According to rev-vdW-DF2//r2SCAN+rVV10, the reaction FC6H4NH2 → C6H5FN* + H* (by N-H scission) on bare Mo(110) slab (cell footprint 1.12 nm²) (remark: not checked against measurements) has a reaction energy to the adsorbed products relative to the separated reactants (annealed surface) of -3.43 eV.

According to rev-vdW-DF2//r2SCAN+rVV10, (2,4-dimethylpentadienyl)(ethylcyclopentadienyl)ruthenium adsorbed on a full inhibitor layer of butylphosphonic acid (bound by BuPO3H2 + OH* → PC4H10O3* + H2O; 3.4 per nm²) on amorphous SiO2 with 4.1 OH per nm² (1.45 nm² cell) (remark: not checked against measurements; one patch of a glass that a learned potential made; the slab has a lower form) has an adsorption energy for molecular (undissociated) adsorption, negative if favourable of -0.83 eV.

According to CCSD(T)//ωB97X-D3(BJ), gaseous Zr(OiPr) (name: isopropoxozirconium) (remark: not checked against measurements) has an IE_v of 6.07 eV, an adiabatic ionisation energy of 6.01 eV, an electron affinity at the fixed neutral geometry of 0.21 eV, an electron affinity (adiabatic) of 0.33 eV and an anion vertical electron detachment energy (VEDE) of 0.47 eV.

According to transition-state theory on r2SCAN+rVV10, the reaction RuCpEt(CO)2 → Ru(C5H5)(CO)2* + Et* (opening one of the surface's Si-Si bonds; RuCpEt(CO)2 = dicarbonyl(cyclopentadienyl)(ethyl)ruthenium) on Si(100)-(2×1), with one H on each dimer atom (1.18 nm² cell, gas at 10 Pa) (remark: this method missed its lab check on sticking probabilities; with estimated vibrations) has a log10 of the net rate per site in s⁻¹ at 150 °C, ignoring competing reactions of -20.8, a log10 of the net rate per site in s⁻¹ at 250 °C, ignoring competing reactions of -16.9, a log10 of the net rate per site in s⁻¹ at 350 °C, ignoring competing reactions of -14.2 and a log10 of the net rate per site in s⁻¹ at 450 °C, ignoring competing reactions of -12.2.

At the HSE06 on r2SCAN+rVV10 geometries level, a free-standing (100) film of 6 cation layers cut from monoclinic (P21/c) Hf0.5Zr0.5O2 (Hf and Zr in alternate planes, at +3% biaxial strain, bare) (remark: not checked against measurements; the k-mesh can miss a band edge) shows an EA (bulk band edge, mean of both faces) of 3.39 eV.

According to LDA on r2SCAN+rVV10 geometries, the 180° domain wall on the (21-30) plane in wurtzite ZnO (IDB* wall with one kink per 2.5 unit cells, moving by kink propagation, +4% biaxial strain in the basal plane) (remark: not checked against measurements) has a γDW of 154.3 mJ/m² and a domain-wall sideways-motion barrier per unit area (entire wall advancing one step) of 48.7 mJ/m².

At the r2SCAN + Landauer transport level, interstitial N at the Σ3 (112)[1-10] symmetric tilt grain boundary in L12 Al3Sc (1.22 solute atoms per nm²) (remark: this method missed its lab check on pure metals' clean boundaries; may not be converged) shows a solute contribution to the specific grain boundary resistance of 0.19 fΩ m², a RA product of 1.97 fΩ m², an electron reflection coefficient R (mean) of 52.5 % and a Landauer conductance per unit area of 0.2668 ×10¹⁵ S/m².

According to PBEsol, polar orthorhombic (Pca21) HfO2 with Ti on 6.25% of the cation sites ((111) film, -1% biaxial strain, one Hf30Ti2O64 SQS) (remark: not checked against measurements) has a lattice constant a of 5.196 Å, a lattice constant b of 4.978 Å and a c of 5.009 Å.

At the r2SCAN with half a core hole level, an O atom (of a hydroxyl; neighbours Zn at 1.93 Å (which has 4 O), In at 2.13 Å (6 O), Zn at 2.17 Å (5 O); H at 0.979 Å; 0.98 Å from the defect) at interstitial H (charge +1; as a hydroxyl; nearest metals Zn at 2.2 Å, Zn at 2.4 Å, In at 2.5 Å, Ga at 2.7 Å and Ga at 2.8 Å) in amorphous InGaZnO4 (1 eV broadening, energy scale calibrated to ZnO's measured peak) (remark: such values missed their lab check; a learned potential made the glass) shows a X-ray absorption onset E_onset at the O K edge (0.25 Mb criterion) of 533.97 eV, an E_centroid (O K-edge XAS, 528–548 eV) of 540.38 eV and an O K-edge XAS peak position (only peak) of 539.6 eV.

At the HSE06 on r2SCAN geometries level, an O atom (bonded to 1 In and 2 Zn; 3.73 Å from the defect) at an O vacancy (charge 0; the missing O was bonded to 4 Zn; nearest metals Zn at 1.4 Å, Zn at 1.7 Å, Zn at 2.1 Å, Zn at 2.5 Å and Zn at 3.6 Å) in amorphous oxide of In and Zn in the atomic ratio 1:5 (remark: such values missed their lab check; a learned potential made the glass) shows an electric quadrupole coupling constant C_Q of the O-17 nucleus of 5.16 MHz.

At the harmonic transition-state theory on rev-vdW-DF2 level, Hf(NH2)I2* → Hf(NH)I2* + H* on Hf/N-terminated HfN(100) (remark: this method missed its lab check on barriers; the program warned about an electronic state; the barrier may be too low, as DFT didn't follow the whole path) shows a log10 of the forward rate coefficient in s⁻¹ at 200 °C of 7.7, a log10 of the forward rate coefficient in s⁻¹ at 300 °C of 8.6, a log10 of the forward rate coefficient in s⁻¹ at 400 °C of 9.3 and a log10(k_rev/s⁻¹) at 300 °C, per site at unit coverages of 4.2.

At the LAK on r2SCAN geometries level, an In atom (bonded to 5 O; to 6 O without the defect; 2.42 Å from the defect) at an O vacancy (charge +2; the missing O was bonded to 2 In and 2 Zn; nearest metals Zn at 2.2 Å, In at 2.4 Å, In at 2.5 Å, Zn at 2.7 Å and Ga at 3.4 Å) in amorphous 3:1:1 indium-gallium-zinc oxide (remark: such values missed their lab check, which had only other elements; a learned potential made the glass) shows a ¹¹⁵In nuclear quadrupole coupling constant (C_Q) of 160 MHz.

At the r2SCAN level, an O atom (bonded to 3 In and 1 Zn at 2.04 to 2.37 Å) in amorphous 2:2:1 indium-gallium-zinc oxide (pristine, quenched model 6) (remark: such values missed their lab check; a learned potential made the glass) shows an electric quadrupole coupling constant C_Q of the O-17 nucleus of -5.06 MHz and an EFG tensor asymmetry of 0.65.

According to r2SCAN+rVV10, WCl5 adsorbed on fluorinated monoclinic HfO2(001) with 7.6 bridging F per nm² (undissociated, 0.95 molecules/nm²) (remark: one of several forms of this termination; the surface is metastable, as it has a lower form) has a net QTAIM charge of the adsorbate of -0.12 e, a change in vacuum level on adsorption of 0.29 eV and a magnitude of the net Hirshfeld spin moment on the adsorbate of 0.98 μB.

At the PBE0-D3(BJ)//ωB97X-D3(BJ) level, the reaction Al(SiH3)Cl(g) + e⁻ → Al(SiH3)⁺(g) + Cl⁻(g) + e⁻ (remark: not checked against measurements) shows a reaction threshold energy from thermochemistry at 0 K of 7.69 eV.

At the transition-state theory on CCSD(T)//PBE0-D3(BJ) with Lindemann falloff level, the gas-phase reaction Al(acac)(CH3)2 → Al(CH3C(O)CHC(CH2)O)(CH3) + CH4 (acac: acetylacetonate) (remark: the same calculation in ωB97M-V missed its lab check on main-group rates) shows a log₁₀ of the unimolecular rate constant k_uni (s⁻¹) at 300 °C in 100 Pa of N2 of -8.1.

According to r2SCAN+rVV10, a top Mg atom (originally bonded to 5 O) carrying 1 CF3COO (the surface has 1 H on its O atoms) on clean (100) surface of MgO (simulation cell with a 1.41 nm² cross-section parallel to the surface) has a Mg Bader charge of 1.75 e, a Q_Bader(ligands, total) of -0.98 e, an outward atomic displacement of Mg of 0.12 Å, a shortest Mg-surface bond distance, d_min of 2.01 Å and a no. of Mg-surface bonds left of 5.

At the r2SCAN level, Sc on Ti's site in anatase TiO2 (I41/amd) shows a QTAIM charge of the Sc atom with the defect in the +3 charge state of 2.09 e and a QTAIM charge of the Sc atom with the defect in the -1 charge state of 2.11 e.

At the HSE06 level, substitutional Zn on the C site (Zn_{C}) in 3C-carborundum (F-43m) (charge state +1, 3 unpaired electrons) (remark: its small supercell probably lowers the symmetry; from a small supercell, whose images affect the defect strongly) shows a direction-independent on-site spring constant k of zinc of 15.5 eV/Å².

According to harmonic transition-state theory on r2SCAN+rVV10//rev-vdW-DF2, H2* + F* → HF* + H* on Ir(111) (remark: the same calculation in rev-vdW-DF2 missed its lab check on barriers; a stray imaginary mode, so a lower structure may lie near; no saddle was found on the path) has a log10 of the site-normalized forward rate constant in s⁻¹ at unit coverages, 200 °C of 13.0, a log10 of the site-normalized forward rate constant in s⁻¹ at unit coverages, 300 °C of 13.1, a log10 of the site-normalized forward rate constant in s⁻¹ at unit coverages, 400 °C of 13.1 and a log10(k_rev/s⁻¹) at 300 °C, per site at unit coverages of 7.1.

According to HSE06, a vacant O site (Va_{O}) in c-diindium trioxide (most favourable atomic arrangement for each defect charge) (remark: the supercell may bias an open shell's anisotropy; not checked against measurements) has a min. slope of formation energy vs. (001) biaxial tensile strain across orientational variants of the defect, q = +1, EF = VBM of -41 meV/%, a maximum dE_f/dε over defect orientations for biaxial tensile strain in the (001) plane, q = +1, EF at the VBM of -37 meV/%, a minimum ∂E_form/∂ε over orientations, uniaxial tension along [110] with lateral relaxation, charge state +1, Fermi level at Ev of -34 meV/% and an upper limit over orientations of the formation energy vs. tensile strain slope, uniaxial stress along [110], charge +1, Fermi energy at the valence band edge of 7 meV/%.

According to PBEsol on r2SCAN geometries, amorphous WSi2 with one added Si atom (relaxed from the largest voids, site-averaged) (remark: the same calculation in r2SCAN missed its lab check; a learned potential made the glass; single hops understate the barrier to diffusion) has a minimum single-hop barrier of 0.81 eV and a saddle-point solution energy of the lowest-barrier hop vs. bulk Si of 0.89 eV.

According to ωB97M-V//ωB97X-D3(BJ), the gas-phase dissociative ionization e⁻ + SO(OH) → SO⁺ + OH + 2 e⁻ (remark: not checked against measurements) has a reaction threshold energy from thermochemistry at 0 K of 13.22 eV.

According to HSE06-D3//r2SCAN+rVV10, bis(1-dimethylamino-2-methyl-2-propoxo)tin adsorbed on hydroxylated α-Al2O3(0001), with 15.3 bridging OH per nm² (undissociated, 0.73 molecules/nm²) (remark: not checked against measurements; partly dissociated, with a bond stretched by over 18%) has an adsorption energy (negative if bound) of -1.65 eV.